DFT results

Crystal	Space group	Case	Method	Remark	Minimum recoil energy to leave any persistent lattice defect [eV]	Threshold displacement energy for Frenkel pair formation (not necessarily involving the struck atom) [eV]
boron nitride	F-43m	lattice N atom given an initial recoil energy, bonded to 4 B, 184-atom cell at 0 K, kicked along [-0.2 -1 -0.57], 29° from pointing at a bonded neighbour, on a line that passes 0.8 Å from the B atom 1.4 Å ahead	r²SCAN molecular dynamics	not checked against measurements	34.2	34.2